When the aqueous equilibrium [Pt(OH)4(H2O)2] + C2H8N2 ⇌ [Pt(C2H8N2)(OH)4] + 2 H2O (ligand, in any protonation state: ethylenediamine) is calculated with DLPNO-CCSD(T)/CBS//B3LYP-D4 plus ωB97M-V/SMD solvation with no outer waters (remark: not checked against measurements, and ωB97M-V/SMD's mean absolute error on binding constants is 9.3 log units), the log10 of the equilibrium constant at 25 °C is 32.2.